Calculated properties

With HSE06 ΔSCF on r2SCAN geometries, we obtain for a Zn atom (neighbours O at 1.97, 1.99, 2.06 and 2.19 Å; H at 1.68 Å; nearest metal Zn at 2.75 Å; 1.68 Å from the defect) at interstitial H (charge -1; as H on metal; nearest metals Zn at 1.7 Å, Zn at 1.8 Å, In at 2.2 Å, Zn at 2.5 Å and In at 3.2 Å) in amorphous InGaZnO4 (remark: not checked against measurements; a learned potential made the glass; usually not the lowest form at this charge; without the cell's charged background, about 0.2 eV higher per unit of positive charge) a Zn 2p core-level binding energy shift relative to the Zn average in the defect-free film of 0.12 eV.